Within optPBE-vdW, an Au substitutional on Zn in tetragonal CaPtZnAl2 (I4mm) (1 of 9 replaced) (remark: doubtful: it includes the strain energy of another functional's geometry) is found to have an energy of substitution of -0.87 eV.
A Na substitutional on Zr (site 1 of 2) in monoclinic Hf2Zr2NbN5 (C2) (1 of 6 replaced) was studied in r2SCAN+SOC (remark: doubtful: it includes the strain energy of another functional's geometry), where its energy of substitution equals 1.37 eV.
Within PET-MAD-S 1.6 (machine-learned potential), a Ga substitutional on Al (site 3 of 3) in tetragonal RuNi4Al5 (P4/mmm) (1 of 20 replaced) is found to have an energy of substitution of 0.58 eV.
Within r²SCAN, Hf substituting for Zr in Mg2ZrRh4Ge (P4/mmm) (1 in 4) is found to have an energy of substitution of -0.29 eV.
Within GGA-PBEsol, a C substitutional on N (site 1 of 2) in trigonal Mn2N (P-31m) (1 of 9 replaced) is found to have an energy of substitution of 0.77 eV.
Within GGA-PBEsol, a Sc substitutional on Ca in orthorhombic CaLaCuSSe2 (Cmcm) (1 of 6 replaced) is found to have an energy of substitution of 1.35 eV.
Ag substituting for Mg in MgCd2HgTe4 (Pm) (1 in 4) was studied in PET-OMat-S (machine-learned potential), where its energy of substitution equals 1.74 eV.
A Ni substitutional on Cu in tetragonal SrAuCuSi2 (I-4m2) (1 of 5 replaced) was studied in GGA-PBEsol, where its energy of substitution equals -0.30 eV.
Within r²SCAN, In substituting for Zn in Ag4Zn (C2/m) (1 in 7) is found to have an energy of substitution of -0.02 eV.
A Sb substitutional on Te (next to 3 Cd and 1 Zn) in monoclinic CdZn4Se2Te3 (Cm) (1 of 9 replaced) was studied in r2SCAN+rVV10 (remark: doubtful: it includes the strain energy of another functional's geometry), where its energy of substitution equals 1.49 eV.
Within AM05, a Rh substitutional on Si in sinoite (Si2N2O) (1 of 12 replaced) (remark: doubtful: it includes the strain energy of another functional's geometry) is found to have an energy of substitution of 7.78 eV.
Within HSE, a Ge substitutional on Ga in orthorhombic GaVO4 (Cmcm) (1 of 6 replaced) (remark: doubtful: it includes the strain energy of another functional's geometry) is found to have an energy of substitution of 2.14 eV.
A Sb substitutional on As in hexagonal Ta4InC2As (P-6m2) (1 of 4 replaced) was studied in r2SCAN+SOC (remark: doubtful: it includes the strain energy of another functional's geometry), where its energy of substitution equals 1.86 eV.
Within rev-vdW-DF2, W substituting for Nb (site 1 of 4) in Ta2Nb4As3P3 (Cm) (1 in 12) (remark: doubtful: it includes the strain energy of another functional's geometry) is found to have an energy of substitution of 1.28 eV.
Within r²SCAN, an I substitutional on Cl in hexagonal SrHOCl (P63mc) (1 of 8 replaced) is found to have an energy of substitution of 1.37 eV.
Co substituting for Cu (site 5 of 5) in PtCu5 (Cm) (1 in 30) was studied in PET-OMat-S (machine-learned potential), where its energy of substitution equals 0.62 eV.
A Bi substitutional on Ge (site 8 of 12) in trigonal ordered Sn0.125Ge0.75Si0.125 (P3m1) (1 of 36 replaced) was studied in PET-OMAD-S (machine-learned potential), where its energy of substitution equals 0.91 eV.
A Cd substitutional on As (6-fold site) in monoclinic As2SSe2 (C2/m) (1 of 12 replaced) was studied in rVV10, where its energy of substitution equals -0.25 eV.
Within SevenNet-l3i5 (machine-learned potential), a Hf substitutional on Ti in orthorhombic TiNb6Ga (Amm2) (1 of 4 replaced) is found to have an energy of substitution of 0.10 eV.
Within r2SCAN+rVV10, Cu substituting for Co in MgLaCoAl2 (P4/mmm) (1 in 8) is found to have an energy of substitution of 0.86 eV.
Within GGA-PBEsol, an Ag substitutional on Si in FeSi-type CoSi (1 of 16 replaced) (remark: doubtful) is found to have an energy of substitution of 3.38 eV.
Within GGA-PBEsol, an Ag substitutional on Pd (next to 12 Cu) in triclinic Pd3Cu7 (P-1) (1 of 9 replaced) is found to have an energy of substitution of 0.56 eV.
Mg substituting for Ag (10-fold site) in SrAuAg2 (R3m) (1 in 16) was studied in r²SCAN, where its energy of substitution equals -0.07 eV.
Within PET-OMat-S (machine-learned potential), Al substituting for In (site 1 of 3) in Ag2In (P-6m2) (1 in 16) is found to have an energy of substitution of -0.06 eV.